Calculated properties

Cr2 Gd1 Na1 O8 (space group I-4m2, no. 119) / r2SCAN shifted to the HSE06 gap / absorption threshold for vertical transitions at α = 1 μm⁻¹: 3.71 eV / calculated optical absorption onset relative to Eg: 0.20 eV / absorption threshold for vertical transitions at α = 10 μm⁻¹: 4.14 eV / linear absorption coefficient (direct transitions, 589 nm): 0.00 per μm / theoretical maximum power conversion efficiency of a 0.5 μm thick solar cell from direct absorption: 0.5 %
Ag3 Ga1 Y2 (space group Pmm2, no. 25) / r²SCAN / stiffness matrix element C44: 35.9 GPa / stiffness matrix element C55: 16.4 GPa / stiffness matrix element C66: 26.8 GPa